{"formula": "a-InGaZnO4 (cooling rate 270 K/ps)", "case": "O atom (bonded to 1 Ga and 3 Zn; to 1 Ga and 2 Zn without the defect; 2.74 Å from the defect) at interstitial H (charge -1; as H on metal; nearest metals Zn at 1.6 Å, Zn at 1.8 Å, In at 2.7 Å, Zn at 3.2 Å and Zn at 3.6 Å)", "xc": "r2SCAN", "remark": "such values missed their lab check; a learned potential made the glass; the structure isn't a minimum in HSE06; usually not the lowest form at this charge", "quadrupole coupling C_Q of ¹⁷O [MHz]": -3.87, "field-gradient asymmetry η": 0.18}